Simulation summary

compound	space group	case	functional	remark	result
Ba₂La₂NiTe₂O₁₂(0001) surface	No. 148	outermost layer Ba, subsurface 3 O, from the bulk band edges	r2SCAN+U	-	electron affinity 1.2 eV
theta-aluminium oxide	-	V_O-Hᵢ associate	PBE0	the atom fills the vacancy	binding energy (positive if they attract) (v_O(0) + H_i(+1) → v_O–H_i(+1)) 2.17 eV
Ag₃TaS₄	No. 215	Agᵢ	DD-RSH-CAM	-	transition level above valence band (+1/0) 2.71 eV; transition level below conduction band (+1/0) 1.01 eV; transition level above valence band (0/-1) 3.37 eV; transition level below conduction band (0/-1) 0.35 eV
NaPt₃B(0001) surface	No. 191	outermost layer Na, subsurface 3 Pt and, on the other side, outermost layer 3 Pt, subsurface NaB₂	DFT (r2SCAN)	-	mean surface energy 1.37 J/m²; mean tensile surface stress averaged over directions 1.8 N/m